Computed values

compound, symmetry, case, functional, remark, result
zinc blende ZnSe, F-43m, "N on the Se site neighboring Cl on the Se site, charge 0, Cs symmetry, local vibrational mode: the highest of 4, mainly a stretch of Zn-N", HSE06 at r2SCAN's lattice, -, "harmonic vibrational frequency (64-site supercell, single k-point) 601 cm-1"
amorphous gallium-zinc oxide (2:1 Ga:Zn), -, "Ga atom (neighbours O at 1.86, 1.87, 1.90 and 1.91 Å; nearest metal Ga at 2.87 Å; 2.28 Å from the defect) at an O vacancy (charge +2; the missing O was bonded to 2 Ga and 1 Zn; nearest metals Ga at 2.0 Å, Ga at 2.3 Å, Zn at 2.5 Å, Ga at 3.1 Å and Ga at 3.4 Å)", HSE06 on r2SCAN geometries, such values missed their lab check; a learned potential made the glass; includes a lasting rearrangement of the glass, ⁷¹Ga QCC (C_Q) -19.6 MHz; EFG asymmetry parameter η 0.60
parallel WSi2N4 bilayer in the intermediate stacking midway from AbBcBbA BcCaCcB to AbBcBbA CaAbAaC, -, "at -4% biaxial strain, sites lettered from the bottom, anions in capitals", rev-vdW-DF2, not checked against measurements, total energy relative to AbBcBbA BcCaCcB stacking 8.43 meV per unit cell; vertical distance between the nearest atomic planes of adjacent layers 3.058 angstrom
single Ru adatom on a pseudomorphic two-layer Mo film on Ru(0001), -, -, PBEsol, "the same calculation in r2SCAN+rVV10 missed its lab check on metal adatoms; the adatom is partly embedded, or the surface buckles under it; the added element's arrangement is assumed", "adatom adsorption energy, E_ads = E(slab+atom) − E(slab) − E(atom) -6.857 eV"
Zn-on-Si substitutional defect near the amorphous SiO2/amorphous InGaZnO4 heterointerface, -, "2.3 Å into the amorphous SiO2 from interface 1, at a site bonded to 4 O", HSE06, one site in one model, "M_tot (spin) for charge state 0 0.00 μ_B; length of the shortest bond formed by the Zn atom, with O, charge state 0 1.763 angstrom; intrinsic atomic orbital (IAO) partial charge of Zn in charge state 0 1.51 e"
SrZrO3–BaZrO3 perovskite superlattice with (110) orientation, -, "1 and 1 cation planes in turn, stress-free, space group P42mc, pseudocubic axes a ≤ b", LDA, not checked against measurements, "lattice constant a 4.103 angstrom; cell parameter along the b axis 4.103 angstrom; cell length c 4.106 angstrom; unit-cell volume per formula unit (V/Z) 69.11 Å^3; ⟨B–X–B⟩ angle (B = octahedral cation, X = bridging anion) 160.5 degrees"
wurtzite GaN, -, "Be on the Ga site neighboring Be on the Ga site, charge -1, spin 1/2, about Cs symmetry, nucleus: N with 4 Ga at 1.94 to 1.96 Å, 3.0 Å from the atom with the most spin, mean of 2 alike", DD-PBE0 on HSE06 geometries, -, a_iso(¹⁴N) 3.45 MHz; dipolar hyperfine coupling T of ¹⁴N (A∥ = A_iso + 2T) 1.88 MHz; ¹⁴N quadrupole coupling constant e²qQ/h -0.11 MHz; spin density integrated over the atom's Voronoi cell 0.032 electrons
wurtzite AlN, P6_3mc, "Ga on the Al site neighboring Ca on the Al site, charge +1, spin 1, about C1 symmetry, nucleus: Ca with 5 N at 2.16 to 2.86 Å, part of the defect, 2.22 Å from the atom with the most spin", r2SCAN on HSE06 geometries, "the sign means little, as η is near 1", ⁴³Ca quadrupolar coupling constant C_Q -3.18 MHz
Zn4SeS3, P-43m, "B on Se's site, an ordered alloy", DD-RSH-CAM, -, nearest-neighbor B-S distance (charge state +5) 1.82 angstrom; off-centre displacement of the B atom at charge +5 2.81 angstrom; nearest-neighbor B-S distance (charge state +3) 1.85 angstrom; off-centre displacement of the B atom at charge +3 2.31 angstrom; nearest-neighbor B-S distance (charge state +1) 1.87 angstrom; off-centre displacement of the B atom at charge +1 1.30 angstrom
adsorbate-free Cu (111) facet, -, "C atom (bonded to 2 C and Co, and to Cu of the surface) of intact adsorbed dicobalt hexacarbonyl tert-butylacetylene, coverage 0.67 per nm²", PBEsol ΔSCF on r2SCAN+rVV10 geometries, "its lab check passed, but had no case like this; partly dissociated, with a bond stretched by over 18%", BE(C 1s) relative to the Fermi edge with single-line experimental calibration 283.54 eV
ordered In0.25Al0.75P, P-43m, "O on the P site, an ordered alloy, with the pure elements as reservoirs", HSE06, not checked against measurements, "E_form (E_F at midgap) -1.26 eV; preferred defect charge q with the electron chemical potential at mid-gap 1 e; formation energy (charge +1, Fermi level at VBM) -2.46 eV; formation energy (charge -1, Fermi level at VBM) 0.49 eV"
monoclinic HfO2, P2_1/c, "W on the Hf site neighboring Sn on the Hf site, charge 0, spin 1, about C1 symmetry", r2SCAN on HSE06 geometries, -, N↑ − N↓ summed over all Hf atoms 0.07 electrons; N↑ − N↓ summed over all O atoms 0.45 electrons; N↑ − N↓ summed over all Sn atoms 0.02 electrons; N↑ − N↓ summed over all W atoms 1.46 electrons
Ce-doped polar orthorhombic HfO2 (Pca2₁) with Ce on 12.5% of cation sites, -, "(001) film at +2% biaxial strain, one quasi-random Hf28Ce4O64 cell, lowest unconstrained path found for polarization reversal in 32 formula units", HSE06 on r2SCAN+rVV10 geometries, -, calculated band gap (at the transition state) 3.82 eV
amorphous InGaZnO_x (In/Ga/Zn molar ratio 2/3/1), -, "O atom (bonded to 1 In and 2 Ga; 3.76 Å from the defect) at interstitial H (charge -1; as a hydroxyl; nearest metals Zn at 2.2 Å, In at 2.4 Å, In at 2.6 Å, In at 2.8 Å and Ga at 3.3 Å)", r²SCAN, "such values missed their lab check; a learned potential made the glass; metals trap two of the electrons, and in HSE06 such forms are almost never as stable as charge +1", NQCC C_Q for ¹⁷O 5.02 MHz; EFG asymmetry parameter η 0.35
boron in place of an tantalum atom in amorphous Ru37Ta37N26, -, mean over sites, r²SCAN, a learned potential made the glass, Bader partial charge of boron 0.50 e; atomic volume of B from Bader analysis 7.3 Å^3; atomic magnetic moment of B 0 μ_B; d_NN of B 1.71 angstrom
"(Li, P)-codoped AlN in the rocksalt structure (4.17% and 4.17% of cation sites, respectively)", -, "stress-free, one quasi-random Al44Li2P2N48 cell", r2SCAN+rVV10, this method missed its lab check, energy referenced to the wurtzite polymorph 325.9 meV per formula unit
amorphous indium tungsten zinc oxide (In:W:Zn = 3:1:2 in atomic ratio) with interstitial hydrogen, -, mean over sites, HISS, a learned potential made the glass; not checked against measurements, "lowest single-hop oxygen-to-oxygen proton migration barrier, charge +1 0.80 eV; E_a,min of the single hop from H on metal to hydroxyl, q = -1 1.16 eV"
the second intermediate in the aqueous cleavage of the Si-O bond of Si(OSiH3)2F-OSiH3 (a cluster model of SiO2) by HF with H3O⁺, -, "3 further explicit waters, etchant at 1 mol/L, its parts already together, associative path; at this point: adduct", B3LYP-D4/C-PCM, -, length of the Si–O bond to the leaving group 1.623 angstrom
the Si vacancy on Si/Ti-terminated C54 TiSi2(100), -, "ideal cut, with a the shortest axis and c the longest", RPBE, not checked against measurements; its lowest form is Si vacancy plus Si on Ti's site plus Ti on Si's site; may depend on the cell's size; may not be converged with the cell's size; this ideal face wouldn't be stable in equilibrium, 300 °C effective formation energy referred to the bulk crystal at stoichiometry -0.63 eV
amorphous indium-gallium oxide (1:2 In:Ga), -, "In atom (bonded to 5 O and 1 H; to 5 O without the defect; 2.07 Å from the defect) at interstitial H (charge -1; as H on metal; nearest metals Ga at 1.6 Å, In at 2.1 Å, Ga at 2.8 Å, Ga at 2.8 Å and Ga at 2.8 Å)", r²SCAN, "not checked against measurements; a learned potential made the glass; usually not the lowest form at this charge; without the cell's charged background, about 0.2 eV higher per unit of positive charge; with the core hole its sign may differ", "initial-state In 1s core-level shift (CLS) from the mean In binding energy in the defect-free film -0.23 eV; In 1s binding energy shift in the initial-state approximation, relative to the same atom without the defect -0.05 eV"
fifth transition state in the aqueous cleavage of the Si-O bond of SiF3-OSiH3 (a cluster model of SiO2) by H3PO4, -, "2 further explicit waters, etchant at 1 mol/L, associative path; at this point: Si-O breaks", B3LYP-D4/C-PCM, -, length of the Si–O bond to the leaving group 2.906 angstrom; unsigned wavenumber of the imaginary mode 60 cm-1
c-In2O3, -, "N on the O site neighboring Mg on the In site, in its lowest form at each charge", HSE06, the supercell may bias an open shell's anisotropy; not checked against measurements, "ΔE^f (q = +1, E_F = E_v, hydrostatic, ΔV/V_0 = -1.5%) -5 meV; ΔE^f (q = +1, E_F = E_v, hydrostatic, ΔV/V_0 = +1.5%) -5 meV; strain-induced change in formation energy of the defect in charge state +1 with the Fermi level at the valence band maximum, most favourable orientation, (001) biaxial strain of -2% -107 meV; strain-induced change in formation energy of the defect in charge state +1 with the Fermi level at the valence band maximum, most favourable orientation, (001) biaxial strain of +2% -68 meV; change in defect formation energy at -1% strain under uniaxial stress along [110] for charge state +1, most favorable orientation, Fermi level at the VBM -55 meV; change in defect formation energy at +1% strain under uniaxial stress along [110] for charge state +1, most favorable orientation, Fermi level at the VBM -14 meV"
Zr, P6_3/mmc, "in tension along [2-1-10], other stresses relaxed", r²SCAN, not checked against measurements, engineering strain corresponding to the ideal tensile strength 5.3 %
"antimony-doped AlN, hexagonal BN-like polymorph with planarity enforced, 4.17% cation-site doping", -, "stress-free, one quasi-random Al46Sb2N48 cell", HSE06 on r2SCAN+rVV10 geometries, not checked against measurements, energy referenced to the wurtzite polymorph 271.8 meV per formula unit
Ga2O3 (amorphous), -, "O atom (neighbours Ga at 1.84 Å (which has 4 O), Ga at 1.84 Å (4 O), Ga at 1.90 Å (4 O)), defect-free, quenched sample 6, rearranged to a lower form, 1 eV broadening, energy scale calibrated to ZnO's measured peak", r2SCAN with a full core hole, not checked against measurements; a learned potential made the glass, X-ray absorption cross section at the single peak of the oxygen K edge 1.41 Mb
amorphous indium-zinc oxide (1:5 In:Zn), -, "O atom (neighbours Zn at 1.88 Å (which has 3 O), Zn at 2.03 Å (4 O), Zn at 2.03 Å (5 O), In at 2.15 Å (6 O)), defect-free, quenched sample 6, 1 eV broadening, energy scale calibrated to ZnO's measured peak", r2SCAN with a full core hole, such values missed their lab check; a learned potential made the glass, O K-edge absorption onset at a cross section of 0.25 Mb 531.74 eV; intensity-weighted mean energy of the O K-edge absorption (528–548 eV) 538.84 eV; 1st peak energy in O K-XANES (of 3 peaks) 534.4 eV; O K-edge absorption peak energy (2nd of 3 peaks) 538.1 eV; O K-edge XAS peak energy E_peak (3rd of 3) 543.2 eV
reaction CO* → C* + O* on Mo(110) precovered with 2.3 acac per nm², -, "1.75 nm² cell, acac: acetylacetonate", harmonic transition-state theory on optB88-vdW//rev-vdW-DF2, the same calculation in rev-vdW-DF2 missed its lab check on clean surfaces' barriers; the layer has a lower arrangement that the search missed; any barrier to entering the layer is left out, "common logarithm of the reaction probability per surface collision from the gas phase at 300 °C, layer blocking not included 0.0"
amorphous InGaZnO_x (In/Ga/Zn molar ratio 1/3/6), -, "Ga atom (bonded to 5 O; 3.74 Å from the defect) at an O vacancy holding two H (charge +2; as one H on metal and a hydroxyl; the missing O was bonded to 2 Ga and 1 Zn; nearest metals Ga at 1.8 Å, Ga at 1.9 Å, Zn at 2.6 Å, Zn at 3.2 Å and Ga at 3.4 Å)", LAK on r2SCAN geometries, such values missed their lab check; a learned potential made the glass, ⁷¹Ga QCC (C_Q) -18.1 MHz
α-cristobalite SiO2(101) with single silanols (one OH per surface Si) at 4.9 per nm², -, "reaction O-SiH2I* + OH → O-SiH2(OH)* + I (ligand's substitution by a radical; following O-H* + SiH2I2 → O-SiH2I* + HI; the grafted Si is bonded to one O of the surface), 1.63 nm² cell", rev-vdW-DF2//r2SCAN+rVV10, "not checked against measurements; the products apart lie too high, without the free I atom's spin-orbit coupling", energy change on going from the separated reactants to the separated products -2.18 eV; product desorption energy 0.23 eV
baddeleyite (ZrO2), -, "N on the O site, on the O site with 3 Zr neighbours at a mean 2.09 Å, net spin 1 μB at charge +2 and 0 μB at charge +1, in a metastable form at charge +2", r²SCAN, one charge is never the lowest (negative U); such values missed their lab check, full width at half maximum of the emission band at 0 K for electron capture at charge +2 0.59 eV
rutile SnO2(110) fluorinated to a coverage of 9.3 F atoms/nm², -, "reaction Sn* + 4 F* + DME(g) → Sn vacancy + SnF4(DME)(g) (DME = 1,2-dimethoxyethane) at a top Sn atom (originally bonded to 5 O and 1 F), 1.29 nm² cell", RPBE//r2SCAN+rVV10, not checked against measurements; sensitive to the slab's thickness, total reaction energy per atom removed 2.07 eV
Ta on the Al site at the Σ5 (310)[001] symmetric tilt grain boundary of L1_2 Al3Sc, -, 0.95 solute atoms per nm², r²SCAN, -, "shortest Ta–Al interatomic distance 2.64 angstrom; shortest Ta–Sc interatomic distance 3.09 angstrom; GB expansion along the plane normal, referenced to the clean GB 0.02 angstrom"